Calculated properties

AcICl3 [P21, no. 4] / r2SCAN+rVV10 / total magnetic moment per atom 0.00 μB per atom
GdYSc4Al4 [P-4n2] / r²SCAN / total magnetic moment per atom 0.00 μB per atom